First-principles data

| formula | symmetry | case | method | remark | result |
|---|---|---|---|---|---|
| theta-Al2O3 | - | (V(O)–Ga(Al)) defect complex, charge +1, spin 1/2, on the Al site with 4 O at a mean 1.77 Å and the O site with 3 Al at a mean 1.83 Å, about Cs symmetry, nucleus: Ga with 3 O at 1.83 to 1.87 Å, part of the defect and with the most spin | HSE06 | this charge is never the stable one | CQ(⁶⁹Ga) 16.1 MHz; asymmetry parameter of the electric-field-gradient (EFG) tensor 0.79; local spin population from Voronoi analysis 0.484 electrons; s contribution to the site's PAW-sphere spin magnetisation 0.119 electrons; Np↑ − Np↓ in the atom's PAW sphere 0.135 electrons; integrated d spin density inside the atomic PAW sphere 0.008 electrons |
| wurtzite GaN | P63mc | Ge on Ga's site next to interstitial F, charge +1, spin 1/2, about C1 symmetry, nucleus: Ga with 4 N at 1.94 to 2.00 Å, 1.94 Å from the atom with the most spin | PBEsol on HSE06 geometries | this charge is never the stable one | CQ(⁶⁹Ga) -17.1 MHz; local spin population from Voronoi analysis -0.004 electrons |